Computed values

| formula | symmetry | case | method | largest local d moment surviving at long times in the paramagnet [μ_B] | highest instantaneous on-site magnetic moment of the d electrons [μ_B] |
|---|---|---|---|---|---|
| WMn2B4 | Immm | +3% biaxial strain in the (010) plane | PBEsol+DMFT | 1.423 | 2.300 |